Computed values

compound & case & method & remark & wall energy [mJ/m²] & coherent domain-wall motion barrier per step, with O kept in its cation tetrahedron [mJ/m²] & ΔP across the wall (O staying in its cation tetrahedron) [μC/cm2] \\
\hline
the 180° domain wall on (100) in polar orthorhombic (Pca21) HfO2 & with the tetragonal pattern kept and the polar layers shifted by half a cell, at -2% biaxial strain across the polar axis & PBEsol & not checked against measurements & 555 & 6.6 & 120.9 \\
180° domain wall on (010) in polar orthorhombic (Pca21) ZrO2 & with the tetragonal pattern reversed and the polar layers shifted by half a cell, strained across the polar axis by +1.5% along a and 0% along b & r²SCAN & not checked against measurements & 261.5 & 506.8 & 95.9 \\